Formula & Symmetry & Case & Method & Remark & Result \\
\hline
CuAuTiHf & P4mm, no. 99 & Co incorporated on the Cu sublattice, 25% Co substitution & HSE & - & DOS within ~0.4 eV of E$_{F}$ 0.493 states/eV per atom \\
TaSi$_{2}$ & P3$_{2}$12, no. 153 & neutral C interstitial, 27 atoms per supercell & optB88-vdW & - & DOS within ~0.4 eV of E$_{F}$ 0.286 states/eV per atom \\
rhombohedral Cr$_{2}$MoVO$_{6}$ & R3, rhombohedral & - & HSE & doubtful: it relaxed to a cell whose proportions differ from the given one's by over 8% & DOS within ~0.4 eV of E$_{F}$ 0.000 states/eV per atom; highest spin magnetic moment among all atomic sites 2.513 μ_B \\
ordered Mg$_{3}$In$_{0.75}$Ga$_{0.25}$ & P4/mmm, no. 123 & - & GGA-PBEsol & - & DOS within ~0.4 eV of E$_{F}$ 0.411 states/eV per atom \\
PdPt$_{5}$ & P4/mmm, no. 123 & neutral B interstitial, 24 atoms per supercell & GGA-PBEsol & - & DOS within ~0.4 eV of E$_{F}$ 1.390 states/eV per atom \\
Ni$_{8}$HfY$_{3}$ & R3m, no. 160 & neutral Y-site vacancy (next to 3 Hf, 12 Ni and 1 Y), 36 atoms per supercell & GGA-PBEsol & - & DOS within ~0.4 eV of E$_{F}$ 0.788 states/eV per atom \\
Hf$_{3}$ScTe$_{8}$ & C2/m, no. 12 & neutral Sc on the Hf site (site 1 of 2), 24 atoms per supercell & rev-vdW-DF2 & doubtful: a label or description may not fit the structure that was computed & DOS within ~0.4 eV of E$_{F}$ 0.356 states/eV per atom \\
Ni$_{2}$Pd$_{9}$Te & P4/mmm, no. 123 & - & DFT-LDA & - & DOS within ~0.4 eV of E$_{F}$ 1.444 states/eV per atom; spin polarisation of the electronic states near the Fermi level -25.10 %; highest spin magnetic moment among all atomic sites 0.630 μ_B \\
Co$_{2}$Fe$_{9}$Mn & P4/mmm, no. 123 & - & r²SCAN-L & - & DOS within ~0.4 eV of E$_{F}$ 0.685 states/eV per atom; spin polarisation of the electronic states near the Fermi level 19.68 %; highest spin magnetic moment among all atomic sites 2.611 μ_B \\
Cu$_{3}$AsS$_{4}$ & I$\bar{4}$2m, no. 121 & Na incorporated on the As sublattice, 1 out of 4 & r²SCAN & - & DOS within ~0.4 eV of E$_{F}$ 0.486 states/eV per atom \\
Sc$_{2}$FeSiSn & C2/m, no. 12 & neutral Sn on the Fe site, 30 atoms per supercell & GGA-PBEsol & - & DOS within ~0.4 eV of E$_{F}$ 0.689 states/eV per atom \\
ordered LaPd$_{2}$In$_{0.5}$Al$_{0.5}$ & P$\bar{3}$m1, no. 164 & Sn incorporated on the In sublattice, 1 out of 4 & HSE & - & DOS within ~0.4 eV of E$_{F}$ 0.409 states/eV per atom \\
CuCo$_{6}$ & C2/m, no. 12 & Ru incorporated on the Co sublattice (next to 10 Co and 2 Cu), 1 out of 30 & HSE & - & DOS within ~0.4 eV of E$_{F}$ 0.271 states/eV per atom; spin polarisation of the electronic states near the Fermi level -21.54 %; net spin magnetisation per cell 56.67 μ_B; highest spin magnetic moment among all atomic sites 2.135 μ_B \\
Co2AuS4 & I41/amd & Cu substituting for Au, 1 in 4 & DFT-LDA & - & DOS within ~0.4 eV of E$_{F}$ 0.499 states/eV per atom \\
Pd$_{5}$ZrSc$_{4}$ & P4/mmm, no. 123 & - & optB86b-vdW & - & DOS within ~0.4 eV of E$_{F}$ 0.799 states/eV per atom \\
Al$_{6}$Ag$_{6}$La & C2/m, no. 12 & neutral native La interstitial, 26 atoms per supercell & HSE & - & DOS within ~0.4 eV of E$_{F}$ 0.292 states/eV per atom \\